{"compound": "La4 P1 Pd1 S1 Se1", "space_group": "P2/m, no. 10", "method": "LAK", "remark": "doubtful: it includes the strain energy of another functional's geometry", "E_f [eV atom⁻¹]": -1.76}
{"compound": "Al3 Ba2 Pt2", "space_group": "C2/m, no. 12", "method": "PBEsol", "E_f [eV atom⁻¹]": -0.76}